detailed balance with unit sticking on rev-vdW-DF2 predicts that Al(CH3CH(CH2)CH3)Br2 adsorbed on Al-terminated Al3Ti(110) (remark: this method missed its lab check on binding energies) has a log10 of the rate constant for desorption in s⁻¹ at 200 °C of -2.7, a log10 of the rate constant for desorption in s⁻¹ at 300 °C of 0.9 and a log10 of the rate constant for desorption in s⁻¹ at 400 °C of 3.4.

detailed balance with unit sticking on rev-vdW-DF2 predicts that Al(Me-amd)(CH3)2 adsorbed on Ru(10-15) (Me-amd: N,N'-dimethylacetamidinate) (remark: this method missed its lab check on binding energies; some starts fell apart, so it may be short-lived) has a log10 of the rate constant for desorption in s⁻¹ at 200 °C of -10.8, a log10 of the rate constant for desorption in s⁻¹ at 300 °C of -5.2 and a log10 of the rate constant for desorption in s⁻¹ at 400 °C of -1.2.

detailed balance with unit sticking on r²SCAN+rVV10//rev-vdW-DF2 predicts that chd adsorbed on Si-terminated tetragonal WSi2(112) (chd: 1,3-cyclohexadiene) (remark: the same calculation in rev-vdW-DF2 missed its lab check on binding energies) has a log10 of the rate constant for desorption in s⁻¹ at 200 °C of -5.4, a log10 of the rate constant for desorption in s⁻¹ at 300 °C of -1.3 and a log10 of the rate constant for desorption in s⁻¹ at 400 °C of 1.6.

detailed balance with unit sticking on rev-vdW-DF2 gives CoCl2 on the mixed cobalt/silicon-terminated CoSi2 (110) surface (remark: this method missed its lab check on binding energies) a log10 of the rate constant for desorption in s⁻¹ at 200 °C of -18.9, a log10 of the rate constant for desorption in s⁻¹ at 300 °C of -12.5 and a log10 of the rate constant for desorption in s⁻¹ at 400 °C of -8.1.

detailed balance with unit sticking on r²SCAN+rVV10//rev-vdW-DF2 predicts that Mo(110) with adsorbed CH3CCH (remark: the same calculation in rev-vdW-DF2 missed its lab check on binding energies) has a log10 of the rate constant for desorption in s⁻¹ at 200 °C of -28.4, a log10 of the rate constant for desorption in s⁻¹ at 300 °C of -20.4 and a log10 of the rate constant for desorption in s⁻¹ at 400 °C of -14.8.

detailed balance with unit sticking on optB88-vdW//rev-vdW-DF2 predicts that AlH2(EtCp) adsorbed on Al/Ni-terminated NiAl(110) (remark: the same calculation in rev-vdW-DF2 missed its lab check on binding energies; some starts fell apart, so it may be short-lived) has a log10 of the rate constant for desorption in s⁻¹ at 200 °C of -4.9, a log10 of the rate constant for desorption in s⁻¹ at 300 °C of -1.1 and a log10 of the rate constant for desorption in s⁻¹ at 400 °C of 1.6.

detailed balance with unit sticking on RPBE//rev-vdW-DF2 predicts that Al(N(CH3)2)3 adsorbed on Al-terminated θ-CuAl2(001) (remark: the same calculation in rev-vdW-DF2 missed its lab check on binding energies) has a log10 of the rate constant for desorption in s⁻¹ at 200 °C of 8.6, a log10 of the rate constant for desorption in s⁻¹ at 300 °C of 10.4 and a log10 of the rate constant for desorption in s⁻¹ at 400 °C of 11.7.

detailed balance with unit sticking on r²SCAN+rVV10//rev-vdW-DF2 gives Al(C2H5)3 on the mixed aluminum/rhodium-terminated RhAl (110) surface (remark: the same calculation in rev-vdW-DF2 missed its lab check on binding energies) a log10 of the rate constant for desorption in s⁻¹ at 200 °C of -1.6, a log10 of the rate constant for desorption in s⁻¹ at 300 °C of 2.0 and a log10 of the rate constant for desorption in s⁻¹ at 400 °C of 4.5.